Simulation summary

diamond cubic Si, hydrogen at an interstitial site, defects of charge +1 at 1 × 10²⁰ cm⁻³, no scattering by free electrons or holes by r2SCAN + T-matrix and Boltzmann transport (remark: this method missed its lab check on dopants that give free carriers; rough, as an atom is too loosely held to be harmonic) → 300 K lattice thermal conductivity with phonon MFPs boundary-limited to 20 nm 15.5 W/(m·K), 300 K lattice thermal conductivity with phonon MFPs boundary-limited to 100 nm 34.8 W/(m·K), 300 K lattice thermal conductivity with phonon MFPs boundary-limited to 1000 nm 65.2 W/(m·K)
aqueous cleavage of the Si-O bond of Si(C2H5)(OH)2-OSiH3 (a cluster model of a low-k film or a silane's monolayer) by HF2⁻, microsolvated by 3 extra waters, 1 mol/L etchant, associative route by PBE0-D3(BJ)/SMD//B3LYP-D4 (remark: this method missed its lab check; the change with temperature is unreliable; a lower path may exist) → log10 of the reaction rate per bond in 1/s from the Eyring equation at 80 °C with 1 M etchant 1.1
amorphous In-Ga-Zn oxide (In:Ga:Zn = 3:1:1), O atom (bonded to 2 In and 1 Ga at 1.87 to 2.17 Å), defect-free, quenched sample 3 by LAK on r2SCAN geometries (remark: such values missed their lab check; a learned potential made the glass) → electric quadrupole coupling constant C_Q of the O-17 nucleus 4.51 MHz
reaction Rh(MeCp)(chd)* → Rh(cyclo[CH2CHCHCHCHCH])(MeCp)* + H* on Rh(111), chd: 1,3-cyclohexadiene by r2SCAN+rVV10//rev-vdW-DF2 (remark: this method puts whole depositions too far uphill; the slab's lower magnetic state isn't used) → reaction energy with each species adsorbed separately -2.69 eV
OH-terminated α-cristobalite SiO$_2$(101), 4.9 single SiOH/nm², reaction Hf-O-H* + SiCl4 → Hf-O-SiCl3* + HCl (next cycle's ligand exchange; following O-H* + HfCl4 → O-HfCl3* + HCl and then O-HfCl3* + H2O → O-HfCl2(OH)* + HCl and then O-HfCl2(OH)* + H2O → O-HfCl(OH)2* + HCl and then O-HfCl(OH)2* + H2O → O-Hf(OH)3* + HCl; the grafted Hf is bonded to one O and one OH of the surface), 1.63 nm² supercell by transition-state theory on RPBE//r2SCAN+rVV10 (remark: r2SCAN+rVV10 missed its lab check on barriers) → log10 of the reaction rate per free site in s⁻¹ from the gas at 1 Torr and 100 °C -10.1, log10 of the reaction rate per free site in s⁻¹ from the gas at 1 Torr and 200 °C -7.8, log10 of the reaction rate per free site in s⁻¹ from the gas at 1 Torr and 300 °C -6.3, log10 of the reaction rate per free site in s⁻¹ from the gas at 1 Torr and 400 °C -5.2, log10 of the rate coefficient in s⁻¹ for the barrier crossing out of an intermediate at 100 °C 4.1, log10 of the rate coefficient in s⁻¹ for the barrier crossing out of an intermediate at 200 °C 5.9
Ta [Im$\bar{3}$m], sheared along [$\bar{1}$$\bar{1}$1] on (112), cell otherwise free to relax by RPBE (remark: the same calculation in r2SCAN missed its lab check; in r2SCAN an instability sets in before the peak) → ideal shear strength τ$_{max}$ (first peak of true stress vs. strain) 5.98 GPa
gas-phase reaction AuMe3(PMe3) + HF → AuMe2F(PMe3) + CH4 by transition-state theory on ωB97M-V//PBE0-D3(BJ) (remark: not checked against measurements; the barrier from the reactants' complex may be much higher) → log10(k$_{obs}$/s⁻¹) under pseudo-first-order conditions, 100 Pa co-reactant, 200 °C -3.8, log10(k$_{obs}$/s⁻¹) under pseudo-first-order conditions, 100 Pa co-reactant, 300 °C -2.7, log10(k$_{obs}$/s⁻¹) under pseudo-first-order conditions, 100 Pa co-reactant, 400 °C -1.8
stepped Cu(100) surface with a single W adatom at a close-packed step by GGA-PBEsol (remark: the adatom is metastable, as it's lower once it enters or rearranges the surface; functionals disagree on its spin) → energy change for attachment to the step from the lower terrace, relative to the terrace site -0.815 eV